DFT results

When monoclinic Sc2Co3Si5 (2 0 -1) (C2/c) is calculated with r²SCAN, the WF is 4.35 eV.
We ran LDA on orthorhombic SrCa2Be2ZnSi3 (0 1 0) (Cmcm) and found that its WF is 3.76 eV.